When the band of the Si-O stretch of O bonded to Ru and Si (mixed with the bend of OH bonded to Ru and Si; one mode per cell) at the reacting site after the step O-Ru(EtCp)* + N2H4 → O-Ru(NHNH2)* + EtCpH (earlier: Ru(EtCp)(dmpd) binds at O-H and loses dmpd as Hdmpd; dmpd = 2,4-dimethylpentadienyl) on alpha-cristobalite SiO2 (101) surface carrying 4.9 × 10¹⁴ single silanols/cm² (in-plane cell area of 1.6 nm²) is calculated with GGA-PBEsol (remark: not checked against measurements; the product may have lower forms), the infrared intensity (per cell, field normal to the surface) is 190 km/mol.
When a surface Zr atom (bonded to 6 O, and to F of the adsorbate; 1.6 Å below the adsorbate-free surface's top heavy atom; one of 2 alike) beside intact adsorbed HfF4 on hydroxylated (-111) surface of monoclinic ZrO2 with 4.5 bridging OH groups per nm² (θ = 0.75 nm⁻²) is calculated with HSE06 ΔSCF on r²SCAN+rVV10 geometries (remark: its lab check passed, but had no case like this; its calibration, in a metal, may not carry over; a bond of the surface opens; less sure for a transition metal in a compound), the core-level Zr 3d5/2 binding energy (from the vacuum level of the adsorbate-free surface, calibrated to one measured line) is 186.22 eV.
When NiSi thermal ALD (Ni(CH2CHCH2)2 pulse, then SiHCl3 pulse, then H2 pulse) on the Ni/Si-terminated (010) face of NiSi, axes b < a < c (doses: 10 Pa for 2 s then 100 Pa for 10 s then 100 Pa for 10 s, with 5 s purges) is calculated with a mean-field microkinetic model on r²SCAN+rVV10//rev-vdW-DF2 (worse than guessing on published processes) (remark: this model missed its lab check; growth from the precursor alone may be false; the precursor already loosens a ligand as it lands; the model has no sink for the precursor's carbon, so any that stays limits growth; saturation is unsure, as dense layers rebuild the surface; unlimited, CVD-like growth from an endless supply of gas, off the film's composition, with solid C favoured; the outcome rests on a by-product's vapour pressure, which is very unsure), the net Ni growth per cycle (400 °C) is 2200 atoms/nm² and the net Si growth per cycle (400 °C) is 4.9 atoms/nm².
We ran PBEsol ΔSCF on r²SCAN+rVV10 geometries on an O atom (in C4H10AlO4; bonded to H and O; accepting an H bond from O, donating an H bond to O) of the adsorbed product of the step O-AlMe(OiPr)* + O3 → O-AlMe(OCMe2-OOOH)* (earlier: AlMe2(OiPr) monomer binds at O-H and loses Me as CH4) on hydroxylated (0001) surface of α-Al2O3 with a bridging OH density of 15.3 nm⁻² (θ = 0.73 nm⁻²) (remark: its lab check passed, but had no case like this; the product may have lower forms; less sure, as electrons probably drifted into a level that the hole pulls down) and found that its core-level O 1s binding energy (from the vacuum level of the adsorbate-free surface, calibrated to one measured line) is 537.41 eV and its core-level O 1s binding-energy shift (relative to the substrate's own line) is 3.07 eV.
We ran r²SCAN+rVV10 on Al-doped m-ZrO2 (P21/c), 12.5 cat% Al, with 3.12% compensating O vacancies (polar-phase (111) in-plane lattice, ε∥ = +2%, this phase in its lowest-energy epitaxial orientation, single quasirandom Zr28Al4O62 supercell) (remark: not checked against measurements) and found that its shortest edge of the pseudocubic cell is 4.928 Å, its middle edge of the pseudocubic cell is 5.116 Å and its longest edge of the pseudocubic cell is 5.331 Å.
When the v(O)–Si(Hf) center in ferroelectric orthorhombic HfO2 (charge -1, spin 1/2, on the O site with 3 Hf at a mean 2.10 Å, about C1 symmetry, nucleus: Hf with 6 O at 2.00 to 2.29 Å, 3.28 Å from the atom with the most spin) is calculated with HSE (remark: the electron may be partly the host's own; the isotropic part lacks core polarization), the isotropic ¹⁷⁷Hf hyperfine coupling a is 40.4 MHz and the axial ¹⁷⁷Hf hyperfine coupling b (A∥ = a + 2b) is 3.78 MHz.
We ran PBEsol on r²SCAN geometries on an additional lanthanum atom in the amorphous SnO2 matrix (defect charge +3, ensemble average over cells) (remark: not checked against measurements; a learned potential made the glass) and found that its barrier to migrate 10 Å from its lowest site is 4.48 eV.
We ran optB88-vdW//rev-vdW-DF2 on the loss of one Cl atom from adsorbed RhCl(CO)2 to the Rh(211) surface, leaving Rh(CO)2* and Cl*, at a hydrogen precoverage of 11.2 atoms per nm² (in-plane cell area 1.07 nm²) (remark: the same calculation in rev-vdW-DF2 missed its lab check on clean surfaces' barriers; the barrier may be too high, as the path starts above the reactants' lowest state) and found that its activation barrier from the adsorbed reactant is 0.50 eV.